r2SCAN meta-GGA run on Fe2Co5Ni3 intermetallic (No. 156), point defect Mn_Fe (next to 3 Co, 6 Fe and 3 Ni), dopant: Mn, 25% finished: density of states within about 0.4 eV of the Fermi energy = 0.908 states/eV per atom, spin polarization near E_F = -63.80 %, total spin magnetic moment of the cell = 32.62 μB, maximum local spin moment = 3.063 μB
GGA-PBEsol run on Mn3Co2Pt3Ni4 intermetallic (No. 99), point defect Ag_Ni (next to 4 Mn, 4 Ni and 4 Pt), dopant: Ag, 6.25% finished: density of states within about 0.4 eV of the Fermi energy = 1.241 states/eV per atom, spin polarization near E_F = 16.41 %, total spin magnetic moment of the cell = 55.21 μB, maximum local spin moment = 3.354 μB
r²SCAN+D3(BJ)-ATM run on niobium titanium molybdenum sulfide (NbTi2Mo2S10) (No. 8) finished: density of states within about 0.4 eV of the Fermi energy = 0.469 states/eV per atom
HSE06 hybrid DFT run on yttrium iridium germanide (YIrGe) (No. 62) finished: density of states within about 0.4 eV of the Fermi energy = 0.253 states/eV per atom